Simulation summary

amorphous SrO on MoSe2 monolayer; r²SCAN (remark: a learned potential made the glass; this method failed its lab check); density of the insulating layer: 4.264 g/cc; optical permittivity of the dielectric: 3.365